First-principles data

[HSE06 on r2SCAN geometries] amorphous InGaZnO4, In atom (bonded to 5 O; to 6 O without the defect; 2.46 Å from the defect) at an O vacancy (charge +2; the missing O was bonded to 2 In and 1 Ga; nearest metals Ga at 2.4 Å, In at 2.5 Å, In at 2.5 Å, Ga at 3.0 Å and Zn at 3.1 Å) (remark: such values missed their lab check, which had only other elements; a learned potential made the glass): ¹¹⁵In NMR quadrupolar coupling parameter C_Q = 353 MHz
[r2SCAN] a-InGaZnO (In:Ga:Zn = 1:4:1), In atom (bonded to 6 O at 2.07 to 2.33 Å), defect-free, quenched sample 1 (remark: such values missed their lab check, which had only other elements; a learned potential made the glass): ¹¹⁵In NMR quadrupolar coupling parameter C_Q = 213 MHz, η_Q = 0.40
[HSE06 on r2SCAN geometries] a-InGaZnO (In:Ga:Zn = 2:3:1), In atom (bonded to 6 O at 2.09 to 2.26 Å), defect-free, quenched sample 2 (remark: such values missed their lab check, which had only other elements; a learned potential made the glass): ¹¹⁵In NMR quadrupolar coupling parameter C_Q = -52 MHz
[LAK on r2SCAN geometries] amorphous In-Ga-Zn oxide (In:Ga:Zn = 2:1:3), In atom (with a share of the trapped electrons; neighbours O at 2.13, 2.14 and 2.25 Å; nearest metal In at 2.82 Å; 4.56 Å from the defect) at interstitial H (charge -1; as a hydroxyl; nearest metals Zn at 2.4 Å, Ga at 2.5 Å, In at 2.7 Å, In at 2.7 Å and In at 2.7 Å) (remark: such values missed their lab check, which had only other elements; a learned potential made the glass; metals trap two of the electrons, and in HSE06 such forms are almost never as stable as charge +1; includes a lasting rearrangement of the glass; the sign means little, as η is near 1): ¹¹⁵In NMR quadrupolar coupling parameter C_Q = -302 MHz, η_Q = 0.88
[LAK on r2SCAN geometries] amorphous In-Ga-Zn oxide (In:Ga:Zn = 5:1:3), In atom (bonded to 4 O at 2.03 to 2.12 Å), defect-free, quenched sample 2 (remark: such values missed their lab check, which had only other elements; a learned potential made the glass): ¹¹⁵In NMR quadrupolar coupling parameter C_Q = -268 MHz
[HSE06 on r2SCAN geometries] a-InGaZnO (In:Ga:Zn = 2:1:2), In atom (bonded to 5 O at 2.08 to 2.17 Å), defect-free, quenched sample 2 (remark: such values missed their lab check, which had only other elements; a learned potential made the glass): ¹¹⁵In NMR quadrupolar coupling parameter C_Q = 196 MHz
[LAK on r2SCAN geometries] a-InGaZnO (In:Ga:Zn = 3:1:2), In atom (neighbours O at 2.05, 2.09, 2.09 and 2.11 Å; nearest metal Zn at 3.14 Å; 2.36 Å from the defect) at an O vacancy (charge +2; the missing O was bonded to 2 In and 2 Zn; nearest metals Zn at 2.1 Å, In at 2.4 Å, In at 2.5 Å, Zn at 2.5 Å and In at 3.2 Å) (remark: such values missed their lab check, which had only other elements; a learned potential made the glass; the sign means little, as η is near 1): ¹¹⁵In NMR quadrupolar coupling parameter C_Q = 163 MHz, η_Q = 0.90
[r2SCAN] amorphous In-Ga-Zn oxide (In:Ga:Zn = 4:2:3), In atom (bonded to 6 O at 2.04 to 2.29 Å), defect-free, quenched sample 4 (remark: such values missed their lab check, which had only other elements; a learned potential made the glass): ¹¹⁵In NMR quadrupolar coupling parameter C_Q = -281 MHz, η_Q = 0.69
[LAK on r2SCAN geometries] a-InGaZnO (In:Ga:Zn = 5:1:6), In atom (bonded to 6 O; 2.86 Å from the defect) at interstitial H (charge -1; as H on metal; nearest metals In at 2.1 Å, In at 2.2 Å, In at 2.2 Å, In at 2.9 Å and Zn at 2.9 Å) (remark: such values missed their lab check, which had only other elements; a learned potential made the glass; usually not the lowest form at this charge): ¹¹⁵In NMR quadrupolar coupling parameter C_Q = -202 MHz
[LAK on r2SCAN geometries] a-InGaZnO (In:Ga:Zn = 1:1:4), In atom (bonded to 5 O; 2.87 Å from the defect) at an O vacancy holding one H (charge +1; as H on metal; the missing O was bonded to 4 Zn; nearest metals Zn at 2.1 Å, Zn at 2.3 Å, Zn at 2.4 Å, Zn at 2.6 Å and Zn at 3.3 Å) (remark: such values missed their lab check, which had only other elements; a learned potential made the glass; includes a lasting rearrangement of the glass): ¹¹⁵In NMR quadrupolar coupling parameter C_Q = -212 MHz
[r2SCAN] amorphous oxide of In and Zn in the atomic ratio 2:1, In atom (bonded to 5 O; 2.53 Å from the defect) at an O vacancy holding one H (charge -1; as H on metal; the missing O was bonded to 3 In and 1 Zn; nearest metals Zn at 1.8 Å, In at 1.8 Å, In at 2.2 Å, Zn at 2.9 Å and In at 3.2 Å) (remark: such values missed their lab check, which had only other elements; a learned potential made the glass; it may ionize in a larger cell; metals trap two of the electrons, and in HSE06 such forms are almost never as stable as charge +1; the sign means little, as η is near 1): ¹¹⁵In NMR quadrupolar coupling parameter C_Q = 69 MHz, η_Q = 0.94
[HSE06 on r2SCAN geometries] a-InGaZnO (In:Ga:Zn = 4:1:1), In atom (bonded to 6 O; 3.26 Å from the defect) at interstitial H (charge -1; as a hydroxyl; nearest metals Zn at 2.2 Å, In at 2.4 Å, In at 2.6 Å, Ga at 2.7 Å and Zn at 3.2 Å) (remark: such values missed their lab check, which had only other elements; a learned potential made the glass; the structure isn't a minimum in HSE06; metals trap two of the electrons, and in HSE06 such forms are almost never as stable as charge +1; includes a lasting rearrangement of the glass): ¹¹⁵In NMR quadrupolar coupling parameter C_Q = 104 MHz
[LAK on r2SCAN geometries] amorphous oxide of In and Zn in the atomic ratio 1:1, In atom (bonded to 6 O; to 5 O without the defect; 2.61 Å from the defect) at interstitial H (charge -1; as a hydroxyl; nearest metals Zn at 2.2 Å, Zn at 2.4 Å, In at 2.6 Å, In at 2.6 Å and In at 2.7 Å) (remark: such values missed their lab check, which had only other elements; a learned potential made the glass; metals trap two of the electrons, and in HSE06 such forms are almost never as stable as charge +1; includes a lasting rearrangement of the glass): ¹¹⁵In NMR quadrupolar coupling parameter C_Q = -152 MHz
[r2SCAN] a-InGaZnO (In:Ga:Zn = 2:1:1), In atom (bonded to 6 O; 3.14 Å from the defect) at interstitial H (charge -1; as a hydroxyl; nearest metals Ga at 2.4 Å, In at 2.7 Å, In at 2.9 Å, Zn at 2.9 Å and In at 3.1 Å) (remark: such values missed their lab check, which had only other elements; a learned potential made the glass; the structure isn't a minimum in HSE06; it may ionize in a larger cell; metals trap two of the electrons, and in HSE06 such forms are almost never as stable as charge +1; includes a lasting rearrangement of the glass): ¹¹⁵In NMR quadrupolar coupling parameter C_Q = 227 MHz, η_Q = 0.73
[LAK on r2SCAN geometries] amorphous In-Ga oxide (In:Ga = 1:1), In atom (bonded to 5 O; 3.72 Å from the defect) at an O vacancy holding one H (charge -1; as H on metal; the missing O was bonded to 1 In and 2 Ga; nearest metals In at 1.5 Å, Ga at 1.7 Å, Ga at 2.7 Å, Ga at 3.5 Å and In at 3.7 Å) (remark: such values missed their lab check, which had only other elements; a learned potential made the glass; metals trap two of the electrons, and in HSE06 such forms are almost never as stable as charge +1): ¹¹⁵In NMR quadrupolar coupling parameter C_Q = 148 MHz
[HSE06 on r2SCAN geometries] amorphous In-Ga-Zn oxide (In:Ga:Zn = 1:1:2), In atom (bonded to 6 O; 2.53 Å from the defect) at an O vacancy (charge +2; the missing O was bonded to 2 In and 2 Zn; nearest metals In at 2.0 Å, Zn at 2.4 Å, In at 2.5 Å, Zn at 3.2 Å and Zn at 3.3 Å) (remark: such values missed their lab check, which had only other elements; a learned potential made the glass; includes a lasting rearrangement of the glass): ¹¹⁵In NMR quadrupolar coupling parameter C_Q = 246 MHz
[HSE06 on r2SCAN geometries] amorphous oxide of In and Zn in the atomic ratio 1:3, In atom (bonded to 5 O at 2.09 to 2.16 Å), defect-free, quenched sample 2 (remark: such values missed their lab check, which had only other elements; a learned potential made the glass): ¹¹⁵In NMR quadrupolar coupling parameter C_Q = 146 MHz
[r2SCAN] a-InGaZnO (In:Ga:Zn = 3:2:1), In atom (bonded to 5 O; 3.75 Å from the defect) at interstitial H (charge -1; as a hydroxyl; nearest metals In at 2.6 Å, In at 2.7 Å, In at 2.9 Å, In at 2.9 Å and Ga at 3.2 Å) (remark: such values missed their lab check, which had only other elements; a learned potential made the glass; it may ionize in a larger cell; metals trap two of the electrons, and in HSE06 such forms are almost never as stable as charge +1): ¹¹⁵In NMR quadrupolar coupling parameter C_Q = -344 MHz, η_Q = 0.50
[HSE06 on r2SCAN geometries] amorphous oxide of In and Ga in the atomic ratio 3:1, In atom (bonded to 5 O; 3.67 Å from the defect) at an O vacancy (charge +2; the missing O was bonded to 4 In; nearest metals In at 2.0 Å, In at 2.2 Å, In at 2.3 Å, In at 3.0 Å and Ga at 3.2 Å) (remark: such values missed their lab check, which had only other elements; a learned potential made the glass): ¹¹⁵In NMR quadrupolar coupling parameter C_Q = -192 MHz
[LAK on r2SCAN geometries] a-InGaZnO (In:Ga:Zn = 3:1:1), In atom (with a share of the trapped electrons; neighbours O at 2.12, 2.23, 2.25 and 2.28 Å; H at 2.03 Å; nearest metal Ga at 2.76 Å; 1.98 Å from the defect) at an O vacancy holding one H (charge -1; as H on metal; the missing O was bonded to 3 In and 1 Ga; nearest metals Ga at 1.4 Å, In at 2.0 Å, In at 2.5 Å, In at 3.6 Å and Ga at 3.9 Å) (remark: such values missed their lab check, which had only other elements; a learned potential made the glass; metals trap two of the electrons, and in HSE06 such forms are almost never as stable as charge +1): ¹¹⁵In NMR quadrupolar coupling parameter C_Q = 219 MHz, η_Q = 0.53
[HSE06 on r2SCAN geometries] amorphous oxide of In and Ga in the atomic ratio 2:1, In atom (bonded to 6 O at 2.08 to 2.25 Å), defect-free, quenched sample 2 (remark: such values missed their lab check, which had only other elements; a learned potential made the glass): ¹¹⁵In NMR quadrupolar coupling parameter C_Q = -168 MHz
[LAK on r2SCAN geometries] amorphous In2O3, In atom (bonded to 5 O; 3.59 Å from the defect) at an O vacancy holding two H (charge 0; as two H on metals; the missing O was bonded to 4 In; nearest metals In at 2.0 Å, In at 2.1 Å, In at 2.9 Å, In at 3.2 Å and In at 3.6 Å) (remark: such values missed their lab check, which had only other elements; a learned potential made the glass; the structure isn't a minimum in HSE06): ¹¹⁵In NMR quadrupolar coupling parameter C_Q = 281 MHz
[HSE06 on r2SCAN geometries] a-InGaZnO (In:Ga:Zn = 1:2:1), In atom (bonded to 6 O; to 5 O without the defect; 3.87 Å from the defect) at an O vacancy (charge +2; the missing O was bonded to 2 In and 1 Ga; nearest metals Ga at 2.0 Å, In at 2.0 Å, In at 2.9 Å, In at 3.4 Å and Ga at 3.5 Å) (remark: such values missed their lab check, which had only other elements; a learned potential made the glass; includes a lasting rearrangement of the glass): ¹¹⁵In NMR quadrupolar coupling parameter C_Q = 211 MHz
[r2SCAN] amorphous oxide of In and Zn in the atomic ratio 5:1, In atom (bonded to 5 O; to 6 O without the defect; 2.74 Å from the defect) at an O vacancy holding two H (charge 0; as two H on metals; the missing O was bonded to 4 In and 1 Zn; nearest metals Zn at 1.7 Å, In at 2.4 Å, In at 2.6 Å, In at 2.7 Å and In at 2.7 Å) (remark: such values missed their lab check, which had only other elements; a learned potential made the glass): ¹¹⁵In NMR quadrupolar coupling parameter C_Q = 242 MHz, η_Q = 0.80